In-for-Al substitution in the near-interface region of an a-Al2O3/bixbyite In2O3(001) stack, a-Al2O3 side, 0.9 Å from interface 1, site with 4 O nearest neighbors by hybrid DFT (HSE06) (remark: one site in one model; shallow levels aren't counted) -> stable defect charge q over the entire band gap of bixbyite-type In2O3 0.00 e